DFT results

Formula & Case & Functional & Remark & Result \\
\hline
amorphous InGaZnO$_4$ cooled from the melt at 270 K/ps & In atom (neighbours O at 2.06, 2.07, 2.15, 2.27 and 2.36 Å; nearest metal Zn at 3.05 Å; 5.45 Å from the defect) at an O vacancy holding one H (charge 0; as H on metal; the missing O was bonded to 2 In, 1 Ga and 1 Zn; nearest metals In at 2.1 Å, Zn at 2.2 Å, In at 2.3 Å, Ga at 3.2 Å and Ga at 3.4 Å) & DFT (r2SCAN) & a learned potential made the glass; it may ionize in a larger cell; this form is never the stable one in HSE06 & s-orbital spin population in the atom's PAW sphere 0.003 electrons; p component of the local spin magnetization in the PAW sphere 0.001 electrons; spin-up minus spin-down d occupation in the atom's PAW sphere 0.000 electrons \\
amorphous phase of In-Ga-Zn-O with 1:3:6 cation stoichiometry & Ga atom (neighbours O at 1.86, 1.90, 1.91 and 2.17 Å; nearest metal Zn at 2.82 Å; 1.83 Å from the defect) at an O vacancy with one H 2.4 Å away (charge 0; as H on metal; the missing O was bonded to 1 Ga and 2 Zn; the metals nearest to the vacant site are Zn at 1.6 Å, Ga at 1.8 Å, Ga at 2.7 Å, Zn at 2.9 Å and Zn at 3.4 Å) & LAK on r²SCAN geometries & a learned potential made the glass; this form is never the stable one in HSE06 & s-orbital spin population in the atom's PAW sphere 0.053 electrons; p component of the local spin magnetization in the PAW sphere 0.052 electrons; spin-up minus spin-down d occupation in the atom's PAW sphere 0.009 electrons \\
amorphous phase of In-Ga-Zn-O with 2:3:1 cation stoichiometry & In atom (neighbours O at 2.09, 2.14, 2.15, 2.18, 2.41 and 2.48 Å; nearest metal Ga at 3.06 Å; 5.03 Å from the defect) at an O vacancy holding one H (charge 0; as H on metal; the missing O was bonded to 1 In, 1 Ga and 1 Zn; nearest metals Ga at 1.9 Å, Zn at 2.0 Å, In at 2.1 Å, In at 3.2 Å and In at 3.2 Å) & LAK on r²SCAN geometries & a learned potential made the glass; it may ionize in a larger cell; this form is never the stable one in HSE06 & s-orbital spin population in the atom's PAW sphere 0.002 electrons; p component of the local spin magnetization in the PAW sphere 0.000 electrons; spin-up minus spin-down d occupation in the atom's PAW sphere 0.000 electrons \\
amorphous In-Ga-Zn oxide (In:Ga:Zn = 4:1:1) & O atom (neighbours Zn at 1.95 Å (which has 4 O), Zn at 1.99 Å (5 O), Zn at 2.13 Å (4 O), In at 2.14 Å (3 O); 3.32 Å from the defect) at an O vacancy with one H 4.2 Å away (charge 0; as H on metal; the missing O was bonded to 1 In and 2 Ga; the metals nearest to the vacant site are In at 1.9 Å, Zn at 2.0 Å, In at 2.4 Å, In at 2.5 Å and Ga at 3.4 Å) & LAK on r²SCAN geometries & a learned potential made the glass; the structure isn't a minimum in HSE06; this form is never the stable one in HSE06 & s-orbital spin population in the atom's PAW sphere 0.004 electrons; p component of the local spin magnetization in the PAW sphere 0.059 electrons \\
amorphous ternary oxide containing gallium and zinc in a mole ratio of 1 to 2 & O atom (neighbours Ga at 1.81 Å (which has 4 O), Zn at 1.90 Å (4 O), Zn at 1.93 Å (4 O); 3.19 Å from the defect) at an O vacancy holding one H (charge 0; as H on metal; the missing O was bonded to 2 Ga and 1 Zn; nearest metals Ga at 1.7 Å, Ga at 2.0 Å, Zn at 2.1 Å, Zn at 2.5 Å and Zn at 3.4 Å) & LAK on r²SCAN geometries & a learned potential made the glass; this form is never the stable one in HSE06 & s-orbital spin population in the atom's PAW sphere 0.008 electrons; p component of the local spin magnetization in the PAW sphere 0.046 electrons \\
amorphous ternary oxide containing indium and zinc in a mole ratio of 1 to 1 & In atom (neighbours O at 2.06, 2.14, 2.21, 2.25 and 2.26 Å; nearest metal Zn at 3.01 Å; 3.97 Å from the defect) at an O vacancy with one H 2.7 Å away (charge 0; as H on metal; the missing O was bonded to 2 In and 1 Zn; the metals nearest to the vacant site are In at 1.7 Å, Zn at 2.1 Å, In at 2.2 Å, In at 3.1 Å and Zn at 3.7 Å) & DFT (r2SCAN) & a learned potential made the glass; this form is never the stable one in HSE06 & s-orbital spin population in the atom's PAW sphere 0.002 electrons; p component of the local spin magnetization in the PAW sphere 0.002 electrons; spin-up minus spin-down d occupation in the atom's PAW sphere 0.001 electrons \\
amorphous phase of In-Ga-Zn-O with 1:1:2 cation stoichiometry & In atom (neighbours O at 2.09, 2.09, 2.28 and 2.34 Å; nearest metal Zn at 3.00 Å; 1.6 Å from the defect) with the most spin in its sphere at an O vacancy with one H 4.7 Å away (charge 0; as H on metal; the missing O was bonded to 1 In and 2 Zn; the metals nearest to the vacant site are In at 1.6 Å, Zn at 2.2 Å, Zn at 2.4 Å, Zn at 3.1 Å and Ga at 3.4 Å) & DFT (r2SCAN) & a learned potential made the glass; it may ionize in a larger cell; this form is never the stable one in HSE06 & s-orbital spin population in the atom's PAW sphere 0.105 electrons; p component of the local spin magnetization in the PAW sphere 0.066 electrons; spin-up minus spin-down d occupation in the atom's PAW sphere 0.009 electrons \\
amorphous ternary oxide containing indium and zinc in a mole ratio of 1 to 2 & Zn atom (neighbours O at 1.87, 2.00 and 2.03 Å; nearest metal Zn at 2.75 Å; 1.94 Å from the defect) with the most spin in its sphere at an O vacancy with one H 2.7 Å away (charge 0; as H on metal; the missing O was bonded to 1 In and 3 Zn; the metals nearest to the vacant site are Zn at 1.8 Å, Zn at 1.9 Å, Zn at 1.9 Å, In at 2.6 Å and In at 2.9 Å) & HSE06 on r²SCAN geometries & a learned potential made the glass; it may ionize in a larger cell; this form is never the stable one in HSE06 & s-orbital spin population in the atom's PAW sphere 0.070 electrons; p component of the local spin magnetization in the PAW sphere 0.063 electrons; spin-up minus spin-down d occupation in the atom's PAW sphere 0.002 electrons \\